First-principles data

According to PET-OMAD-S (machine-learned potential), Nb3C2N (space group Immm) has a V/N of 10.9 Å³/atom.
At the r²SCAN level, Ba2LaSbO6 (space group Fm-3m) shows a V/N of 16.2 Å³/atom.